First-principles data

CCCHCHO/Cu(111) adsorption system by rev-vdW-DF2 → nearest surface Cu distance from adsorbate C 1.93 Å, nearest surface Cu distance from adsorbate O 2.07 Å, max. C-C bond length (adsorbate) 1.39 Å, d_max(C-H) within the adsorbate 1.10 Å, C–O bond length in the adsorbate 1.31 Å